## ordered Cd0.4Zn0.6S0.2Te0.8 in R3m, No. 160
MS2 results
calculated minimum vertical band gap: 0.420 eV